First-principles data

monoclinic Pb$_{2}$O$_{5}$Se (No. 12); DFT-HSE06; computed min. direct gap 4.10 eV; computed electronic band gap E$_{g}$ with SOC included 3.78 eV; D$_{calc}$ 6.97 g/cm3; energy relative to the most stable decomposition products -16 meV per atom